## Mg2Sc3Pd3 [P63/mcm], neutral Pd-on-Sc antisite, 32-atom cell, from the pure elements
PET-MAD-S 1.6 (machine-learned potential) results
E_f: 0.4 eV

## hafnium silicide Hf3Si2 [P4/mbm, no. 127], (100) slab, 17.4 Å thick film
HSE results
calculated VBM–CBM gap: 0.0 eV

## B-diniobium pentoxide, hydrogen at the oxygen position (next to 3 Nb), 1 in every 20 substituted
LDA results
calculated largest E_g near the Fermi energy: 2.292 eV
calculated ε(lowest unoccupied) − ε(highest occupied): 0.000 eV
observed: undoped Nb2O5 (phase not stated): band gap 3.4 eV (approximate)

## RhPtAl2 [Cmmm]
rVV10 results
mean density of states in a window of roughly ±0.4 eV centred on E_F: 0.332 states/eV per atom

## SnF3 [Fm-3m], (001) surface, 13.0 Å film
HSE results
average distance from each atom to its closest neighbor: 2.007 angstrom
z_max − z_min of the slab's atomic positions: 12.30 angstrom
shortest interatomic distance: 1.897 angstrom

## YSc4CuS8 [R3m], As substituting for S (next to 1 Cu and 3 Sc), 1 in 16
GGA-PBEsol results
substitutional energy: 2.6 eV

## intermetallic MgLa2Zn [P4/mmm, no. 123], zirconium at the lanthanum position, 1 in every 16 substituted
HSE results
substitutional energy: 1.0 eV

## K2Sb2SSe3 [P1]
mBEEF results
remark: doubtful: it includes the strain energy of another functional's geometry
formation energy: -0.8 eV/atom

## tungsten chromium boride WCrB [Immm, no. 71], (100) slab, 9.1 Å thick film
HISS results
electron work function: 4.4 eV

## intermetallic Rh4Pd, film, in (001) orientation,, ~14 Å thick ({110} of the parent cubic lattice), outermost Rh replaced by Ir
GGA-PBEsol results
electron work function: 5.3 eV

## intermetallic Ca3Zn [Pnma, no. 62], (010) slab, 14.9 Å thick film
vdW-DF-cx results
mean density of states in a window of roughly ±0.2 eV centred on E_F: 0.988 states/eV per atom

## potassium lanthanum cadmium fluoride KLaCdF6 [P-6, no. 174]
HSE results
calculated VBM–CBM gap: 7.1 eV

## tantalum manganese boride TaMn2B4 [Immm, no. 71], gallium at the boron position (3-fold site), 1 in every 20 substituted
r²SCAN results
mean density of states in a window of roughly ±0.4 eV centred on E_F: 0.265 states/eV per atom
spin polarization near E_F: -15.29 %
total spin moment per cell: 23.57 μ_B
maximum site-projected spin moment: 2.498 μ_B

## intermetallic W4Rh5Zn [P4/mmm, no. 123]
HISS results
calculated VBM–CBM gap: 0.0 eV

## Mg3Zn3S4Se2 [P3m1, no. 156], antimony at the zinc position (site 2 of 3), 1 in every 12 substituted
TASK results
total spin moment per cell: 1 μ_B
maximum site-projected spin moment: 0.340 μ_B

## B2 BeTi, neutral beryllium vacancy, 64-atom supercell, Be-rich conditions
HSE results
remark: doubtful: it includes the strain energy of another functional's geometry
E_f: 1.9 eV